Calculated properties

## a-InGaZnO₄ (cooling rate 3 K/ps), O atom (bonded to 1 In, 1 Ga and 2 Zn; to 1 In and 3 Zn without the defect; 1.83 Å from the defect) at an O vacancy (charge 0; the missing O was bonded to 1 In, 1 Ga and 1 Zn; nearest metals In at 1.7 Å, Zn at 2.0 Å, Ga at 2.1 Å, Zn at 2.8 Å and Ga at 3.1 Å)
HSE06 on r2SCAN geometries results
remark: such values missed their lab check; a learned potential made the glass; it may ionize in a larger cell
¹⁷O quadrupolar coupling constant C_Q: -2.94 MHz

## a-Si₃N₄ slab terminated by NH₂ (4.3 nm⁻²) and NH (4.3 nm⁻²), reaction RuO4 → RuO4* (in which the surface's Si-N bond parts) at a full inhibitor layer of acetylacetone (enol) (bound by Hacac + NH2* → C5H7O2* + NH3; 3.4 per nm²), 1.16 nm² cell, gas at 10 Pa
transition-state theory on optB88-vdW//r2SCAN+rVV10 results
remark: not checked against measurements; from a constrained structure, not a true saddle; its edge-sharing tetrahedra may be unusually reactive; one patch of a glass that a learned potential made; the final products' energy is unknown; the slab has a lower form; with estimated vibrations
log10 of the net rate per site in s⁻¹ at 150 °C, ignoring competing reactions: -29.4
log10 of the net rate per site in s⁻¹ at 250 °C, ignoring competing reactions: -23.6
log10 of the net rate per site in s⁻¹ at 350 °C, ignoring competing reactions: -19.7

## CuCl + N₂H₄ → Cu(NH₂)₂Cl (gas phase, oxidative addition)
transition-state theory with Eckart tunneling on PW6B95-D3(BJ)//ωB97X-D3(BJ) results
remark: the same calculation in ωB97M-V missed its lab check on rates; spin-contaminated; may be far slower at low pressure; the pair may be trapped as a complex
common logarithm of the high-pressure limiting rate coefficient in cm³ molecule⁻¹ s⁻¹ at 100 °C: -14.7
common logarithm of the high-pressure limiting rate coefficient in cm³ molecule⁻¹ s⁻¹ at 200 °C: -14.4
common logarithm of the high-pressure limiting rate coefficient in cm³ molecule⁻¹ s⁻¹ at 300 °C: -14.2
common logarithm of the high-pressure limiting rate coefficient in cm³ molecule⁻¹ s⁻¹ at 400 °C: -14.0

## adsorbed BH on the (110) surface of tungsten, 1.14 nm² cell
RPBE//rev-vdW-DF2 results
adlayer formation energy per adsorbate at 20.2/nm², with gaseous BH₃ and H₂ as reference states: -1.34 eV
adlayer formation energy per adsorbate at 23.7/nm², with gaseous BH₃ and H₂ as reference states: -1.11 eV

## a free-standing (111) film of 5 cation layers cut from polar orthorhombic (Pca21) HfO2, polar axis c, with 1 NH3 taken up on each face per 45 Å² cell
LDA on r2SCAN+rVV10 geometries results
remark: not checked against measurements; includes the effect of the field from its faces' net charge
surface excess energy per unit area relative to the parent crystal and gaseous NH₃ at 0 K, averaged over both sides: 1.038 J/m^2
relative energy (references: bulk monoclinic P21/c and free NH₃, 0 K): 339.7 meV per cation
binding energy per adsorbed NH₃ relative to the pristine film (negative for favorable binding): -1.767 eV

## the gas-phase dissociative electron attachment e⁻ + InCl(OMe) → In(OMe)⁻ + Cl
r2SCAN-D4//ωB97X-D3(BJ) results
remark: not checked against measurements
thermochemical onset at 0 K: 1.95 eV

## mono-Cl-terminated Si(111), one Cl per top-layer Si, etch step (*Si)SiCl3 + *Si-Cl → *Si-*Si + SiCl4(g), where the two that stay were already bonded before the step (SiCl4 leaving, with a neighbour's Cl; once the site has reacted with 2 HCl), 1.15 nm² cell
HSE06-D3(BJ)//r2SCAN+rVV10 results
remark: r2SCAN+rVV10 missed its lab check on desorption; a better way to the gas may need less; includes the strain of a crowded layer
desorption energy of the volatile product: 0.73 eV

## pristine NiAl (110) facet, surface Ni atom (bonded to H, 6 Al and 4 Ni, and to Al of the adsorbate; 0.1 Å above the adsorbate-free surface's top heavy atom; one of 2 alike) beside intact adsorbed AlH3(NMe3), coverage 1.08 per nm²
r2SCAN+rVV10 results
d_Ni-H: 1.54 Å
Ni-Al bond length (min): 2.47 Å
d_max(Ni–Al): 2.58 Å
shortest Ni–Ni bond: 2.87 Å
longest Ni–Ni bond: 3.00 Å
Ni–Al bond length to the adsorbate: 2.41 Å